Computed values

| formula | space group | system | method | result |
|---|---|---|---|---|
| Sn₂Sb | R3̄m, #166 | - | rev-vdW-DF2 | density 6.71 g/cm³; energy above competing phases 48 meV/atom; states at Fermi level 0.47 per eV per atom |
| CaNd2Pt2 | R-3 | - | DFT (r2SCAN) | density 9.19 g/cm³; energy above competing phases 3 meV/atom; states at Fermi level 0.69 per eV per atom |
| V2MoO8 | P21/m | - | r2SCAN+U | density 3.70 g/cm³; energy above competing phases 79 meV/atom; states at Fermi level 0.07 per eV per atom |
| NaSr₂LaMg₄Be₄Al₈N₁₆ | I4̄, #82 | no spin | DFT (r2SCAN) | density 3.76 g/cm³; cohesive energy 5.04 eV/atom |
| HfMoB2C | P-6m2 | - | DFT (r2SCAN) | density 10.16 g/cm³; energy above competing phases 194 meV/atom; cohesive energy 6.95 eV/atom; states at Fermi level 0.45 per eV per atom |
| La₂WO₆ | P2₁/c, #14 | - | r2SCAN+U | density 7.54 g/cm³; energy above competing phases -46 meV/atom |
| V₂OsB₂ | Cmmm, #65 | no spin | DFT (r2SCAN) | density 10.43 g/cm³; cohesive energy 6.58 eV/atom; states at Fermi level 0.485 per eV per atom |
| Cd₄(BH₄)I₇ | P3m1, #156 | - | r2SCAN+rVV10 | density 5.27 g/cm³; energy above competing phases 27 meV/atom; cohesive energy 2.41 eV/atom |
| Ba₄Bi₂RhIrO₁₀ | P1̄, #2 | - | DFT (r2SCAN) | density 7.98 g/cm³; energy above competing phases 77 meV/atom; cohesive energy 4.90 eV/atom |
| SrUO4 | Pbcm | - | DFT (r2SCAN) | density 7.22 g/cm³; energy above competing phases 19 meV/atom; cohesive energy 6.54 eV/atom |
| Nb₄Fe₅Si₃ | R3̄m, #166 | - | DFT (r2SCAN) | density 7.61 g/cm³; cohesive energy 5.65 eV/atom; states at Fermi level 0.599 per eV per atom |
| LiGeSi₃As₄ | C2/m, #12 | - | r2SCAN+rVV10 | density 3.75 g/cm³; energy above competing phases 41 meV/atom; cohesive energy 3.77 eV/atom |
| ilmenite magnesium metastannate | - | - | DFT (r2SCAN) | density 5.62 g/cm³; energy above competing phases 9 meV/atom; cohesive energy 5.01 eV/atom |
| Mg2AlSbO6 | R3 | - | DFT (r2SCAN) | density 4.77 g/cm³; energy above competing phases 0 meV/atom; cohesive energy 5.28 eV/atom |
| La3Bi5O12 | I-43m | - | DFT (r2SCAN) | density 7.50 g/cm³; energy above competing phases -37 meV/atom; cohesive energy 5.12 eV/atom |
| Lu₂Zr₃S₉ | R3̄m, #166 | - | r2SCAN+rVV10 | density 4.62 g/cm³; energy above competing phases 31 meV/atom; cohesive energy 5.85 eV/atom |
| Ca₃GeSe₂S₂ | Pmn2₁, #31 | - | r2SCAN+rVV10 | density 3.65 g/cm³; energy above competing phases 36 meV/atom; cohesive energy 4.63 eV/atom |
| Ruddlesden–Popper Sr₃Fe₂O₅F₂ | - | - | r2SCAN+U | density 5.05 g/cm³; energy above competing phases 19 meV/atom |
| Ti₅Si | R32, #155 | - | DFT (r2SCAN) | density 4.58 g/cm³; energy above competing phases 53 meV/atom; cohesive energy 4.99 eV/atom; states at Fermi level 0.73 per eV per atom |
| NiSn₆O₈ | Fm3̄m, #225 | - | DFT (r2SCAN) | density 6.58 g/cm³; energy above competing phases 166 meV/atom; cohesive energy 4.49 eV/atom |
| ThTiO₄ | I4₁/a, #88 | - | DFT (PBEsol) | density 7.41 g/cm³; energy above competing phases 31 meV/atom |
| ZnAlPSe | R3m, #160 | - | r2SCAN+rVV10 | density 3.95 g/cm³; energy above competing phases 8 meV/atom; cohesive energy 3.69 eV/atom |
| Cu₄Ga₃BTe₈ | C2, #5 | - | r2SCAN+rVV10 | density 6.08 g/cm³; energy above competing phases 57 meV/atom; cohesive energy 3.42 eV/atom |
| Co₂Fe₃(BO₃)₅ | C2/c, #15 | - | r2SCAN+U | density 4.32 g/cm³; energy above competing phases 29 meV/atom |
| Sr5(PO4)3Cl | P63/m | - | DFT (r2SCAN) | density 4.13 g/cm³; energy above competing phases -16 meV/atom; cohesive energy 5.75 eV/atom |
| Hf3Si21N32 | P-6 | - | DFT (r2SCAN) | density 4.33 g/cm³; energy above competing phases 62 meV/atom; cohesive energy 6.12 eV/atom |
| MoGaSi | Fdd2, #43 | - | DFT (r2SCAN) | density 7.52 g/cm³; energy above competing phases 74 meV/atom; cohesive energy 4.64 eV/atom; states at Fermi level 0.51 per eV per atom |
| LiCa3ErO5 | I-4 | - | DFT (r2SCAN) | density 4.74 g/cm³ |
| HfZr₂N₃ | I4/mmm, #139 | - | DFT (PBEsol) | density 9.56 g/cm³; energy above competing phases 21 meV/atom; states at Fermi level 0.32 per eV per atom |
| hafnium carbodiimide | Pbcn, #60 | - | r2SCAN+rVV10 | density 4.10 g/cm³; energy above competing phases 46 meV/atom; cohesive energy 6.54 eV/atom |
| ordered InSb₀.₂₅As₀.₇₅ | P2₁/m, #11 | - | r2SCAN+rVV10 | density 5.69 g/cm³; cohesive energy 3.06 eV/atom |
| SnCl4 | P21/c | - | r2SCAN+rVV10 | density 2.90 g/cm³; energy above competing phases -355 meV/atom; cohesive energy 2.93 eV/atom |